Computed values

CaPd6Sn (space group P6_3/mmc), C interstitial by r2SCAN -> binding energy of one added C atom -0.90 eV, volume that one added C atom takes up 8.4 Å³, change of the cell's net moment with one C atom added 0.00 μB